Calculated properties

## reaction Me-amd* → CH3NC(CH3)NCH2* + H* on Ru(10-15) precovered with 23.6 B per nm², 1.35 nm² cell, Me-amd: N,N'-dimethylacetamidinate
harmonic transition-state theory on rev-vdW-DF2 results
remark: this method missed its lab check on clean surfaces' barriers; the surface itself rearranges; the barrier may be far too high, as the path may not begin at the reactant's lowest pose; the search may have missed a lower arrangement of the layer; the barrier may be too low, as DFT didn't follow the whole path
log10 of the backward rate constant in s⁻¹ (300 °C, per site at unit coverages): -5.4

## cleavage of Al(CH3)3I* into Al(CH3)3* + I* on a D0₂₃ ZrAl3(110) slab terminated by Al
harmonic transition-state theory on optB88-vdW//rev-vdW-DF2 results
remark: the same calculation in rev-vdW-DF2 missed its lab check on barriers; only an estimate, as no saddle converged
log10 of the backward rate constant in s⁻¹ (300 °C, per site at unit coverages): 8.9

## HfI4* + SiI3* → HfI3* + SiI4* on Si-terminated HfSi(210), indexed in the b < c < a setting
harmonic transition-state theory on optB88-vdW//rev-vdW-DF2 results
remark: the same calculation in rev-vdW-DF2 missed its lab check on barriers; an adsorbate has partly split; a pose with a barely broken bond is lower; close to its periodic image, so may depend on the cell's size; the barrier may be too low, as DFT didn't follow the whole path; a much lower path may exist
log10 of the backward rate constant in s⁻¹ (300 °C, per site at unit coverages): 5.0

## the reaction NH3* → NH2* + H* on Ir(211) precovered with 14.6 F per nm², 1.09 nm² cell
harmonic transition-state theory on rev-vdW-DF2 results
remark: this method missed its lab check on clean surfaces' barriers; the layer rearranges into a lower form than its reference; the layer rearranges into a higher form than its reference, and a lower one may exist; the layer has a lower arrangement that the search missed; the barrier may be too high, as the path starts above the reactants' lowest state; the surface itself rearranges
log10 of the backward rate constant in s⁻¹ (300 °C, per site at unit coverages): 1.1

## Si2H6* + Br* → SiH3SiH2* + HBr* on Si-terminated tetragonal MoSi2(112) at a precoverage of 6.5 Br/nm², 1.24 nm² cell
harmonic transition-state theory on r2SCAN+rVV10//rev-vdW-DF2 results
remark: the same calculation in rev-vdW-DF2 missed its lab check on clean surfaces' barriers; the surface itself rearranges; the layer rearranges into a higher form than its reference, and a lower one may exist; the layer has a lower arrangement that the search missed; the barrier may be too high, as the path starts above the reactants' lowest state
log10 of the backward rate constant in s⁻¹ (300 °C, per site at unit coverages): 2.2

## reaction Ir(CH2CHCH2)(CH2CCH2)* → Ir(CH2CHCH2)* + CH2CCH2* on Si-terminated IrSi(011) (axes b < a < c) precovered with 15.3 Si per nm², 1.57 nm² cell
harmonic transition-state theory on optB88-vdW//rev-vdW-DF2 results
remark: the same calculation in rev-vdW-DF2 missed its lab check on clean surfaces' barriers; the surface itself rearranges; an adsorbed state may be short-lived; the saddle has no imaginary mode on a rigid slab; the layer is metastable; the saddle is mainly another motion than the bond's breaking
log10 of the backward rate constant in s⁻¹ (300 °C, per site at unit coverages): -9.2

## HCOOH* → HCO* + OH* on Mo(321) precovered with 10.8 F atoms/nm², 1.11 nm² cell
harmonic transition-state theory on optB88-vdW//rev-vdW-DF2 results
remark: the same calculation in rev-vdW-DF2 missed its lab check on clean surfaces' barriers; the layer rearranges into a higher form than its reference, and a lower one may exist
log10 of the backward rate constant in s⁻¹ (300 °C, per site at unit coverages): 0.7

## the reaction Co(PF3)4* → Co(PF3)3* + PF3* on Co(0001)
harmonic transition-state theory on optB88-vdW//rev-vdW-DF2 results
remark: the same calculation in rev-vdW-DF2 missed its lab check on barriers; a bond is so stretched that an adsorbate may be little more than its pieces; a ligand is bound by another atom than usual
log10 of the backward rate constant in s⁻¹ (300 °C, per site at unit coverages): -8.7